Crystal & Symmetry & Case & Theory & Isomer shift against EuF3 (Eu) [mm/s] \\
\hline
Ba3EuRu2O9 & P63/mmc & 151Eu Mössbauer spectrum & DFT (r2SCAN) & -0.7 \\